First-principles data

1. (100) LiF surface, ligand transfer F* + BFCl2 → Cl* + BF2Cl, which hands Cl to a top Li atom (originally bonded to 5 F), 1.18 nm² surface cell: r2SCAN+rVV10 (remark: not checked against measurements) energy of the lowest-energy bound state located relative to the separated reactants -1.27 eV, E(separated products) − E(most strongly bound state found) 0.93 eV